* 3C-silicon carbide, substitutional Sn impurity at the C site, charge state +3, 3 unpaired electrons, free-carrier scattering neglected, defect concentration 1 × 10²⁰ cm⁻³: r2SCAN + T-matrix and Boltzmann transport (remark: this method missed its lab check on dopants that give free carriers; the defect's scattering is probably a little low; leaves out scattering by the defect's spin or reorientation; may not be converged in the phonon mesh) lattice thermal conductivity κ_L at 300 K for a boundary mean free path of 20 nm 27.7 W m⁻¹ K⁻¹, lattice thermal conductivity κ_L at 300 K for a boundary mean free path of 100 nm 58.3 W m⁻¹ K⁻¹, lattice thermal conductivity κ_L at 300 K for a boundary mean free path of 1000 nm 92.4 W m⁻¹ K⁻¹
* monoclinic gallium oxide, substitutional Cr impurity at the Ga site, octahedrally coordinated Ga site, +1 charge state, spin with 2 unpaired electrons, without carrier scattering, averaged over crystal directions: HSE06 (partly with r2SCAN force constants) + T-matrix and Boltzmann transport (remark: the same calculation in r2SCAN missed its lab check on dopants that give free carriers; the defect's scattering is probably a little low; leaves out scattering by the defect's spin or reorientation; the change in the bonds probably reaches beyond the atoms calculated) lattice thermal conductivity at 300 K for a defect concentration of 1 × 10¹⁷ cm⁻³ 16.2 W m⁻¹ K⁻¹, 300 K lattice thermal conductivity at a defect density of 1E18 cm-3 16.2 W m⁻¹ K⁻¹, κ_ph (T = 300 K, n_def = 1 × 10¹⁹ cm⁻³) 15.9 W m⁻¹ K⁻¹, phononic thermal conductivity at 300 K with 1 × 10²⁰ defects per cubic centimeter 14.1 W m⁻¹ K⁻¹, lattice thermal conductivity at 300 K for a defect concentration of 1 × 10²¹ cm⁻³ 8.87 W m⁻¹ K⁻¹
* C (space group Fd-3m), interstitial Mg, charge -2, no free-carrier scattering, 1e20 defects/cm³: HSE06 (partly with r2SCAN force constants) + T-matrix and Boltzmann transport (remark: the same calculation in r2SCAN missed its lab check on dopants that give free carriers; from a small supercell, whose images affect the defect strongly) LTC at 300 K with the defect modelled as massless and altering only the interatomic force constants 584 W m⁻¹ K⁻¹